* AgInGeTe2S2 (C2): PBEsol crystallographic density D_x 5.213 g/cm³, average nearest-neighbor distance 2.423 angstrom, lattice parameter a 8.237 angstrom, lattice constant b 10.78 angstrom, c 5.921 angstrom, β (conventional cell) 131.9 degrees
* In5AsP2SO2 (Pmm2): r2SCAN crystallographic density D_x 4.674 g/cm³, average nearest-neighbor distance 2.299 angstrom, lattice parameter a 3.917 angstrom, lattice constant b 12.32 angstrom, c 5.706 angstrom, average distance d_avg from As to the 4 nearest atoms 2.607 angstrom
* Ca3YPt4Cd2 intermetallic (C2): r2SCAN crystallographic density D_x 9.118 g/cm³, average nearest-neighbor distance 2.812 angstrom, lattice parameter a 7.396 angstrom, lattice constant b 8.414 angstrom, c 7.395 angstrom, β (conventional cell) 106.0 degrees
* LiZrPtIn (F-43m), -1% biaxial strain in the (001) plane: r2SCAN crystallographic density D_x 9.921 g/cm³, average nearest-neighbor distance 2.810 angstrom, shortest bond length from In to its first coordination sphere 2.810 angstrom, distance from indium to the furthest atom in its first coordination sphere 2.810 angstrom, out-of-plane strain normal to (001) 1.145 %
* calcium gallium silicide (CaGaSi) (Imma): PBEsol crystallographic density D_x 4.083 g/cm³, average nearest-neighbor distance 2.853 angstrom, lattice parameter a 5.380 angstrom, lattice constant b 5.420 angstrom, c 7.692 angstrom, Ga-site bond length averaged over the 6 nearest neighbours 2.703 angstrom
* SrAgGa3 intermetallic (I4mm): r2SCAN crystallographic density D_x 6.314 g/cm³, average nearest-neighbor distance 2.767 angstrom, lattice parameter a 4.331 angstrom, c 11.35 angstrom, mean distance between the Ga site and its first-shell neighbors 2.648 angstrom
* La6P4TeSe (C2/m): r2SCAN crystallographic density D_x 5.558 g/cm³, average nearest-neighbor distance 2.988 angstrom, lattice parameter a 7.518 angstrom, lattice constant b 13.09 angstrom, c 7.513 angstrom, β (conventional cell) 109.8 degrees
* rubidium palladium hydride (RbPdH3) (P63/mmc): PBEsol crystallographic density D_x 4.078 g/cm³, average nearest-neighbor distance 2.036 angstrom, lattice parameter a 5.918 angstrom, c 5.234 angstrom, Rb-site bond length averaged over the 6 nearest neighbours 2.997 angstrom
* Na3AuC4N4 (R3c): r2SCAN crystallographic density D_x 3.163 g/cm³, average nearest-neighbor distance 1.563 angstrom, lattice parameter a 9.428 angstrom, c 15.14 angstrom, Na-site bond length averaged over the 8 nearest neighbours 2.714 angstrom
* magnesium gallium oxide (Mg3GaO) (Pm-3m): r2SCAN crystallographic density D_x 3.470 g/cm³, average nearest-neighbor distance 2.293 angstrom, lattice parameter a 4.234 angstrom, O-site bond length averaged over the 6 nearest neighbours 2.117 angstrom
* sodium beryllium arsenide (NaBeAs) (P4/nmm): r2SCAN crystallographic density D_x 3.440 g/cm³, average nearest-neighbor distance 2.553 angstrom, lattice parameter a 3.889 angstrom, c 6.824 angstrom, minimum pair distance r_min around Be sites 2.356 angstrom; vs expt.: NaBeAs (Ni2In type, P63/mmc): density = 3.16 g/cm³ (directly measured density)
* K6OTe2 (Fm-3m): r2SCAN crystallographic density D_x 2.760 g/cm³, average nearest-neighbor distance 2.778 angstrom, lattice parameter a 10.68 angstrom, mean distance between the K site and its first-shell neighbors 2.492 angstrom
* Ni2AuCu3 intermetallic (P4/mmm): r2SCAN crystallographic density D_x 11.57 g/cm³, average nearest-neighbor distance 2.471 angstrom, lattice parameter a 2.900 angstrom, c 8.616 angstrom, Ni-site bond length averaged over the 14 nearest neighbours 2.621 angstrom
* CaAlGa3 intermetallic (I-4m2): r2SCAN crystallographic density D_x 4.632 g/cm³, average nearest-neighbor distance 2.675 angstrom, lattice parameter a 4.283 angstrom, c 10.80 angstrom, Al-site bond length averaged over the 8 nearest neighbours 2.814 angstrom
* Cd3Au2Zn intermetallic (P4/mmm): r2SCAN crystallographic density D_x 11.80 g/cm³, average nearest-neighbor distance 2.889 angstrom, lattice parameter a 3.568 angstrom, c 8.807 angstrom, Cd-site bond length averaged over the 14 nearest neighbours 3.107 angstrom
* CaCdCu4 intermetallic (F-43m): r2SCAN crystallographic density D_x 7.317 g/cm³, average nearest-neighbor distance 2.671 angstrom, lattice parameter a 7.174 angstrom, Cd-site bond length averaged over the 16 nearest neighbours 3.006 angstrom